Calculated properties

At the r²SCAN+U+rVV10 level, monoclinic Ra2CuCl6 (space group P21/c) shows a magnitude of ms(Cu) with SOC of 0.60 μ_B and a total spin magnetic moment with spin-orbit coupling of 1.00 μB per formula unit. At the r²SCAN+rVV10 level, orthorhombic CeAm2Po3 (space group Immm) shows a magnitude of ms(Ce) with SOC of 1.24 μ_B and a magnitude of ms(Am) with SOC of 6.51 μ_B.